DFT results

Cd2ZnO3 in Imm2, In on Cd's site by r²SCAN with HSE06 band edges (remark: further charges may be stable; Its formation energy is below zero at every Fermi level, so either the crystal takes up this defect in bulk, or a competing phase that would limit it isn't listed) → transition level ε(+/0) measured from the VBM 1.25 eV, transition level ε(+/0) measured down from the CBM 0.01 eV
CuSrSeF in P4/nmm, F vacancy by hybrid DFT (HSE06) → transition level ε(+/0) measured from the VBM 1.68 eV, transition level ε(+/0) measured down from the CBM 0.80 eV
Ca6GaN5 in P63/mcm, Ga vacancy by r²SCAN with HSE06 band edges → transition level ε(3+/2+) measured from the VBM 1.17 eV, transition level ε(3+/2+) measured down from the CBM 0.46 eV
Ga4AlSb5 in R3m, Al vacancy by r²SCAN+rVV10 with HSE06 band edges → transition level ε(+/0) measured from the VBM 0.02 eV, transition level ε(+/0) measured down from the CBM 0.95 eV, transition level ε(0/-) measured from the VBM 0.02 eV, transition level ε(0/-) measured down from the CBM 0.94 eV, transition level ε(-/2-) measured from the VBM 0.20 eV, transition level ε(-/2-) measured down from the CBM 0.76 eV
hexagonal diamond Si, Li at an interstitial site by hybrid DFT (HSE06) → transition level ε(+/0) measured from the VBM 0.94 eV, transition level ε(+/0) measured down from the CBM 0.03 eV; vs lab value: Si (Fd-3m): defect level below the conduction band = 0.034 eV (for Li, donor, interstitial)
Al2BaGe2O8 feldspar, F dopant on an O site, Wyckoff position 8f (0.05, 0.12, 0.99) by r²SCAN with HSE06 band edges → transition level ε(+/-) measured from the VBM 4.02 eV, transition level ε(+/-) measured down from the CBM 1.90 eV
α-Ga2O3 in R-3c, O vacancy by hybrid DFT (HSE06) (remark: further charges may be stable) → transition level ε(2+/0) measured from the VBM 3.24 eV, transition level ε(2+/0) measured down from the CBM 1.38 eV
KNaTe in Pnma, I on Te's site by r²SCAN+rVV10 with HSE06 band edges (remark: further charges may be stable) → transition level ε(+/0) measured from the VBM 2.84 eV, transition level ε(+/0) measured down from the CBM 0.06 eV
hexagonal La2O3 in P-3m1, vacancy of La next to a vacancy of O by PBE0 → transition level ε(-/2-) measured from the VBM 4.81 eV, transition level ε(2-/3-) measured from the VBM 5.34 eV
Cd3Se2S in Cc, Se vacancy, 4a site at (0.38, 0.08, 0.13) by r²SCAN+rVV10 with HSE06 band edges → transition level ε(2+/0) measured from the VBM 0.99 eV, transition level ε(2+/0) measured down from the CBM 0.70 eV
ordered AlSb0.5As0.5 in P-4m2, As self-interstitial by hybrid DFT (HSE06) → transition level ε(0/-) measured from the VBM 0.84 eV, transition level ε(0/-) measured down from the CBM 0.55 eV
Sr3Ga2P4 in C2/c, P on Ga's site by r²SCAN with HSE06 band edges (remark: further charges may be stable) → transition level ε(2+/0) measured from the VBM 0.56 eV, transition level ε(2+/0) measured down from the CBM 1.22 eV, transition level ε(0/2-) measured from the VBM 1.39 eV, transition level ε(0/2-) measured down from the CBM 0.38 eV
chalcostibite-type CuSbSe2, Mg dopant on a Cu site by r²SCAN+rVV10 with HSE06 band edges → transition level ε(+/0) measured from the VBM 1.20 eV, transition level ε(+/0) measured down from the CBM 0.01 eV
BiSiTe3 in R-3, Si vacancy by hybrid DFT (HSE06) → transition level ε(2-/3-) measured from the VBM 1.12 eV, transition level ε(2-/3-) measured down from the CBM 0.12 eV
monoclinic ZrO2, pair made of a Nb dopant on a Zr site and a Sr dopant on a Zr site by hybrid DFT (HSE06) → transition level ε(-/2-) measured from the VBM 4.21 eV, transition level ε(-/2-) measured down from the CBM 0.99 eV, transition level ε(2-/3-) measured from the VBM 4.84 eV, transition level ε(2-/3-) measured down from the CBM 0.37 eV
InCuGeSe4 in I-4, N dopant on a Se site by r²SCAN+rVV10 with HSE06 band edges → transition level ε(0/-) measured from the VBM 0.69 eV, transition level ε(0/-) measured down from the CBM 1.05 eV
ordered Mg0.75Zn0.25O in Pmmm, Li dopant on a Mg site, 1a site at (0, 0, 0) by r²SCAN with HSE06 band edges (remark: further charges may be stable) → transition level ε(0/-) measured from the VBM 0.79 eV, transition level ε(0/-) measured down from the CBM 4.09 eV
P2Te2O9 in Cc, Sn dopant on a Te site, 4a site at (0.03, 0.47, 0.06) by r²SCAN with HSE06 band edges (remark: further charges may be stable) → transition level ε(0/-) measured from the VBM 3.21 eV, transition level ε(0/-) measured down from the CBM 1.86 eV, transition level ε(-/2-) measured from the VBM 3.27 eV, transition level ε(-/2-) measured down from the CBM 1.80 eV
ordered ZnSe0.2S0.8 in I-4m2, Se-on-Zn antisite, Wyckoff position 4e at (0, 0, 0.2) by hybrid DFT (HSE06) → transition level ε(-/2-) measured from the VBM 2.26 eV, transition level ε(-/2-) measured down from the CBM 0.78 eV
Ba2GeTe2Se2 in P2_1/m, Ge vacancy by r²SCAN+rVV10 with HSE06 band edges → transition level ε(2+/+) measured from the VBM 0.40 eV, transition level ε(2+/+) measured down from the CBM 1.16 eV, transition level ε(+/0) measured from the VBM 0.57 eV, transition level ε(+/0) measured down from the CBM 0.99 eV, transition level ε(0/2-) measured from the VBM 1.02 eV, transition level ε(0/2-) measured down from the CBM 0.53 eV
α-GaAgO2, F dopant on an O site by hybrid DFT (HSE06) (remark: further charges may be stable) → transition level ε(+/0) measured from the VBM 1.98 eV, transition level ε(+/0) measured down from the CBM 0.04 eV
ordered In0.75Al0.25Sb in P-43m, Mg dopant on an Al site by DD-RSH-CAM → transition level ε(0/-) measured from the VBM 0.02 eV, transition level ε(0/-) measured down from the CBM 0.90 eV
ordered Hg0.5Zn0.5Te in P-4m2, La dopant on a Hg site by r²SCAN+rVV10 with HSE06 band edges → transition level ε(+/0) measured from the VBM 0.96 eV, transition level ε(+/0) measured down from the CBM 0.00 eV
Ba3SnTeS4 in Cmcm, Sn on Ba's site, site 4c at 0 0.05 0.25 by r²SCAN+rVV10 with HSE06 band edges (remark: further charges may be stable; From another starting structure this defect rearranged the whole cell, so a lower form exists, its energies are upper limits, and its levels may be wrong) → transition level ε(2+/+) measured from the VBM 0.10 eV, transition level ε(2+/+) measured down from the CBM 2.66 eV, transition level ε(+/0) measured from the VBM 0.39 eV, transition level ε(+/0) measured down from the CBM 2.37 eV